First-principles data

Formula; Symmetry; System; Theory; Static dielectric constant
hexagonal Y2CN2O2; P63/mmc, no. 194; -; GGA-PBEsol; 11.4
trigonal SrZnCdF6; P312, no. 149; biaxially strained by +2% in the (0001) plane, cell otherwise fixed; GGA-PBEsol; 7.9